formula; space group; case; method; remark; result
the reaction TiCpCl2* → TiCl2* + (Cp)* on N/Ti-terminated TiN(100); -; -; optB88-vdW//rev-vdW-DF2; "the same calculation in rev-vdW-DF2 missed its lab check; DFT didn't follow the whole path"; activation energy (Ea) relative to the adsorbed reactant state 1.14 eV
bixbyite In2O3; Ia-3, No. 206; Er substitutional on In, In(C2) site, q = 0; HSE06 (partly with r2SCAN force constants) + T-matrix and Boltzmann transport; the same calculation in r2SCAN missed its lab check; "lattice contribution to the thermal conductivity at 300 K with 1 × 10¹⁷ defects per cm³ 12.8 W m⁻¹ K⁻¹; phonon thermal conductivity at 300 K and a defect density of 1 × 10¹⁸ cm⁻³ 12.8 W m⁻¹ K⁻¹; lattice thermal conductivity at 300 K for a defect concentration of 1 × 10¹⁹ cm⁻³ 12.7 W m⁻¹ K⁻¹; lattice heat conductivity for 1 × 10²⁰ defects per cubic centimetre at 300 K 12.2 W m⁻¹ K⁻¹; phonon thermal conductivity at 300 K and a defect density of 1 × 10²¹ cm⁻³ 9.97 W m⁻¹ K⁻¹"
bare W(110); -; "reaction Hf(NMe2)4 → Hf(NMe2)3* + NMe2* (Hf(NMe2)4 = tetrakis(dimethylamido)hafnium) at a full inhibitor layer of butylphosphonic acid (bound by BuPO3H2 → PC4H10O3* + ½ H2; 5.4 per nm²), less one molecule per cell,, 1.48 nm² cell, gas at 10 Pa"; transition-state theory on optB88-vdW//r2SCAN+rVV10; "not checked against measurements; from a constrained structure, not a true saddle; the inhibitors move aside, over an unknown barrier; the reference layer relaxed to a lower form; with estimated vibrations"; log10(k/s⁻¹) from the adsorbed state at 250 °C -75.3
MeNH2 adsorbed on bare NiAl(110); -; adsorbed without dissociation, 1.08/nm²; rev-vdW-DF2; the same calculation in r2SCAN+rVV10 missed its lab check; E_ads (negative for stable adsorption) -1.08 eV
gaseous SiMeBr; -; name: bromo(methyl)silicon; r2SCAN-D4//ωB97X-D3(BJ); not checked against measurements; "vertical ionization energy 8.61 eV; IE_ad 8.19 eV; EA_vert 0.97 eV; adiabatic EA 1.16 eV; vertical detachment energy of the anion 1.30 eV"
gas-phase reaction YCl2(NH2) → YCl2 + NH2; -; -; a collision-limit estimate on r2SCAN-D4//PBE0-D3(BJ); not checked against measurements; "maximum possible log10 k∞ at 200 °C, k∞ in s⁻¹ -27.1; maximum possible log10 k∞ at 300 °C, k∞ in s⁻¹ -19.2; maximum possible log10 k∞ at 400 °C, k∞ in s⁻¹ -13.8"
low-density a-InGaZnO4 model with ρ = 5.24 g·cm⁻³; -; O atom (neighbours Ga at 1.83 Å (which has 4 O), Ga at 1.83 Å (4 O), In at 2.20 Å (6 O)), pristine structure from quench run 3, 1 eV line broadening, absolute energy scale set by the measured peak of ZnO; r2SCAN with a full core hole; "not checked against measurements; a learned potential made the glass"; "O K-edge XAS peak cross-section (1st of 3 peaks) 1.17 Mb; X-ray absorption cross-section σ at the 2nd of 3 O K-edge peaks 0.88 Mb; peak absorption cross section σ_peak at the oxygen K edge (3rd peak out of 3) 0.46 Mb"
hydroxylated α-Al2O3 substrate, (0001) face, bridging OH site density 15.3 nm⁻²; -; reaction O-H* + Ir(acac)3 → O-Ir(acac)2* + Hacac (first ligand exchange), surface supercell of 1.37 nm²; r2SCAN+rVV10; -; formed Ir-O bond length in the final state (FS) 2.12 Å